Formula & Symmetry & System & Functional & Remark & E$_{surf}$ [J/m2] \\
\hline
SnAuNiSb (11$\bar{2}$0) surface & P3m1 & t$_{film}$ = 4.1 Å & DFT-PBEsol & - & 0.81 \\
Sn$_{4}$AuPd$_{2}$ (10$\bar{1}$1) surface & R$\bar{3}$m & t$_{film}$ = 7.5 Å & optB88-vdW & doubtful: it includes the strain energy of another functional's geometry & 0.74 \\
SnFe$_{2}$U$_{2}$ (100) surface & P4/mbm & t$_{film}$ = 7.2 Å & DFT-r2SCAN & doubtful: it includes the strain energy of another functional's geometry & 1.42 \\
MnCoPt2Ni2 & P2/m & (001) surface, 19.0 Å film & DFT-HSE06 & doubtful: it includes the strain energy of another functional's geometry & 1.25 \\
BiF$_{2}$Cl (001) surface & Cmcm & t$_{film}$ = 3.6 Å & PET-MAD-S 1.6 (machine-learned potential) & - & 0.33 \\
Ag2Cu7 & I4/mmm & (110) surface, 7.7 Å film & r²SCAN+SOC & doubtful: it includes the strain energy of another functional's geometry & 1.44 \\
Ga$_{2}$RuCa (11$\bar{2}$0) surface & R$\bar{3}$m & t$_{film}$ = 8.4 Å & DFT-PBEsol & - & 1.36 \\
Cs$_{2}$GeCl$_{5}$Br (100) surface & I4mm & t$_{film}$ = 14.7 Å & DFT-r2SCAN & - & 0.13 \\
ThCr2Si2-type RbCo2Se2 & I4/mmm & (100) surface, 7.6 Å film & DFT-PBEsol & - & 0.59 \\
Sc$_{2}$YN$_{3}$ (001) surface & P4/nmm & t$_{film}$ = 13.8 Å & DFT (LDA) & doubtful: it includes the strain energy of another functional's geometry & 1.04 \\
Al$_{3}$InAs$_{3}$Sb (11$\bar{2}$0) surface & P3m1 & t$_{film}$ = 10.4 Å & r²SCAN+rVV10+SOC & doubtful: it includes the strain energy of another functional's geometry & 0.69 \\
HfTaC2 & P4/nmm & (101) surface, 9.0 Å film & DFT-r2SCAN & - & 3.88 \\